First-principles data

We ran GFN1-xTB (tight binding) on titanium vanadium chromium carbide (Ti4VCrC4) (C2/m, #12) ((001)-plane biaxial strain: -1.2%) and found that its energy relative to the unstrained cell is 2.825 meV/atom and its mean in-plane stress, positive in tension is -4.205 GPa.
We ran r²SCAN on STO (SrTiO3) (Amm2, #38) (+1.5% axial strain in the [001] direction) and found that its energy relative to the unstrained cell is 1.890 meV/atom and its uniaxial stress, positive in tension is 3.340 GPa.
We ran PBE on SiGe7 (Pmm2, #25) ((100)-plane biaxial strain: +2%) and found that its energy relative to the unstrained cell is 7.444 meV/atom and its mean in-plane stress, positive in tension is 2.535 GPa.
When lanthanum tantalate (LaTaO4) (Cmc21, #36) (+3.6% equibiaxial strain in (001), other strain components zero) is calculated with WC, the energy relative to the unstrained cell is 33.23 meV/atom and the mean in-plane stress, positive in tension is 9.836 GPa.
We ran r2SCAN+rVV10 on indium monotelluride (InTe) (P63/mmc, #194) (+0.75% axial strain in the [11-20] direction) and found that its energy relative to the unstrained cell is 0.305 meV/atom and its uniaxial stress, positive in tension is 0.360 GPa.
We ran PBE on In3GaSe4 (I422) (-2.4% biaxial strain in the (110) plane) and found that its energy relative to the unstrained cell is 5.839 meV/atom and its mean in-plane stress, positive in tension is -1.482 GPa.
We ran PBEsol on an atomically thin sheet of tungsten molybdenum selenide (WMoSe4) (+3% equibiaxial in-plane strain) and found that its energy relative to the unstrained cell is 23.65 meV/atom and its mean in-plane stress, positive in tension is 3.932 N/m.
When HZO (HfZrO4) (P21/c, #14) ((001)-plane biaxial strain: +3%) is calculated with CHGNet 0.3.0 (machine-learned potential), the energy relative to the unstrained cell is 20.14 meV/atom and the mean in-plane stress, positive in tension is 8.020 GPa.
When Mo3ReS4Se4 (P3m1, #156) ((0001)-plane biaxial strain: +2%) is calculated with PBE+D3(BJ), the energy relative to the unstrained cell is 8.194 meV/atom and the mean in-plane stress, positive in tension is 3.578 GPa.
We ran LDA on AuTeI (P21/c, #14) ((010)-plane biaxial strain: +3%) (remark: doubtful: it includes the strain energy of another functional's geometry) and found that its energy relative to the unstrained cell is 11.09 meV/atom.
When hafnium zirconium nitride (HfZrN2) (P4/mmm, #123) ((001)-plane biaxial strain: -3%) is calculated with PET-MAD-S 1.6 (machine-learned potential), the energy relative to the unstrained cell is 41.70 meV/atom and the mean in-plane stress, positive in tension is -20.29 GPa.
We ran PET-OMat-S (machine-learned potential) on LiCo3O6 (C2/m) (+2% biaxial strain in the (001) plane, other dimensions held) and found that its energy relative to the unstrained cell is 8.318 meV/atom and its mean in-plane stress, positive in tension is 6.458 GPa.
When Cs2Rb2Cl3Br (P4mm) (+1.6% biaxial strain in the (100) plane, other dimensions held) is calculated with PBE, the energy relative to the unstrained cell is 1.825 meV/atom and the mean in-plane stress, positive in tension is 0.485 GPa.
We ran PW91 on baddeleyite-type hafnia ((001)-plane biaxial strain: -2%) and found that its energy relative to the unstrained cell is 11.36 meV/atom and its mean in-plane stress, positive in tension is -8.035 GPa.
We ran PBE on GeSi6 (R3m, #160) (+3% shear, axes [11-20] and [1-100]) and found that its energy relative to the unstrained cell is 3.769 meV/atom and its shear stress is 1.930 GPa.
When hafnium cobalt nickel silicide (Hf6CoNi3Si6) (Cm, #8) (+1.5% equibiaxial strain in (001), other strain components zero) is calculated with PET-OMat-S (machine-learned potential), the energy relative to the unstrained cell is 8.015 meV/atom and the mean in-plane stress, positive in tension is 5.385 GPa.
We ran PET-OMAD-S (machine-learned potential) on hafnium molybdenum nitride (HfMoN2) (P-3m1, #164) (+1.5% axial strain in the [1-100] direction) and found that its energy relative to the unstrained cell is 2.285 meV/atom and its uniaxial stress, positive in tension is 4.563 GPa.
We ran MACE-MPA-0 (machine-learned potential) on Ga7P6As (Imm2, #44) (+1% axial strain in the [100] direction) and found that its energy relative to the unstrained cell is 0.726 meV/atom and its uniaxial stress, positive in tension is 1.088 GPa.
We ran PET-MAD-S 1.6 (machine-learned potential) on gallium aluminum nitride (Ga2AlN3) (Immm, #71) (-3% axial strain along [100] at fixed cross-section) and found that its energy relative to the unstrained cell is 14.97 meV/atom and its uniaxial stress, positive in tension is -18.49 GPa.
We ran PBEsol on molybdenum tungsten oxide (MoWO6) (P4mm, #99) (+2.25% equibiaxial strain in (001), other strain components zero) and found that its energy relative to the unstrained cell is 20.79 meV/atom and its mean in-plane stress, positive in tension is 10.64 GPa.
When MnP-type iron monophosphide (Pnma, #62) ((001)-plane biaxial strain: -1%) is calculated with PET-OMat-S (machine-learned potential) (remark: not the ground state), the energy relative to the unstrained cell is 2.773 meV/atom and the mean in-plane stress, positive in tension is -3.986 GPa.
We ran rigid-ion Morse (force field) on rutile stannic oxide (-3% axial strain in the [001] direction) and found that its energy relative to the unstrained cell is 12.45 meV/atom and its uniaxial stress, positive in tension is -11.20 GPa.
When TaNb3As2P2 (Cm, #8) (+2.25% equibiaxial strain in (010), other strain components zero) is calculated with PBEsol, the energy relative to the unstrained cell is 19.68 meV/atom and the mean in-plane stress, positive in tension is 8.509 GPa.
We ran Stillinger-Weber (force field) on wurtzite cadmium telluride ((0001)-plane biaxial strain: -1%) and found that its energy relative to the unstrained cell is 1.753 meV/atom and its mean in-plane stress, positive in tension is -0.835 GPa.
When SnGe4Si (Imm2) (+1% biaxial strain in the (001) plane) is calculated with GFN1-xTB (tight binding), the energy relative to the unstrained cell is 1.468 meV/atom and the mean in-plane stress, positive in tension is 0.921 GPa.
When tantalum niobium selenide (TaNbSe5) (Cm, #8) (+3% axial strain in the [001] direction) is calculated with MACE-MPA-0 (machine-learned potential), the energy relative to the unstrained cell is 1.191 meV/atom and the uniaxial stress, positive in tension is 0.339 GPa.
When ZrHfTi2O8 (P-1) (-2% biaxial strain in the (001) plane) is calculated with CHGNet 0.3.0 (machine-learned potential), the energy relative to the unstrained cell is 8.835 meV/atom and the mean in-plane stress, positive in tension is -6.062 GPa.
We ran CHGNet 0.3.0 (machine-learned potential) on a sheet of Ga2SeS (+4% biaxial strain in its plane) and found that its energy relative to the unstrained cell is 14.35 meV/atom and its mean in-plane stress, positive in tension is 1.804 N/m.
We ran r²SCAN on baddeleyite titania (+1.5% shear, axes [001] and [010]) and found that its energy relative to the unstrained cell is 0.498 meV/atom and its shear stress is 1.087 GPa.
We ran PET-MAD-S 1.6 (machine-learned potential) on low quartz (silicon dioxide) ((11-20)-plane biaxial strain: -0.75%) and found that its energy relative to the unstrained cell is 0.462 meV/atom and its mean in-plane stress, positive in tension is -0.769 GPa.
We ran PBE on GeSi5 (I-4m2, #119) (-1.5% equibiaxial strain in (110), other strain components zero) and found that its energy relative to the unstrained cell is 6.143 meV/atom and its mean in-plane stress, positive in tension is -3.186 GPa.
When titanium orthosilicate (TiSiO4) (Pmma, #51) (+2.25% equibiaxial strain in (001), other strain components zero) is calculated with vdW-DF-cx, the energy relative to the unstrained cell is 14.75 meV/atom and the mean in-plane stress, positive in tension is 4.847 GPa.